Within DFT (r2SCAN), ThAsSe [P4/nmm] is found to have a density of 8.74 g/cm^3, an E_hull (compound itself excluded from the hull) of 13 meV/atom, a cohesive energy E_c of 5.42 eV per atom and an electronic density of states at the Fermi level N(E_F) of 0.32 per eV per atom.
Within a learned potential, quasi-harmonic to first order, on a structure that the potential relaxed and DFT didn't, Ca2MgRh5Si2 [P4/mbm] is found to have an average linear thermal expansion coefficient at room temperature (machine-learning potential) of 10.0 10⁻⁶/K, a mean linear thermal expansion coefficient from 300 to 1000 K predicted by a machine-learning potential of 10.7 10⁻⁶/K, a thermodynamic Grüneisen parameter at room temperature computed with a machine-learned interatomic potential of 1.49, an α_V K_T (300 K, ML potential) of 3.48 MPa/K, an α_a(300 K) from a machine-learned interatomic potential of 8.4 10⁻⁶/K and an α_b (300 K, MLIP) of 8.4 10⁻⁶/K.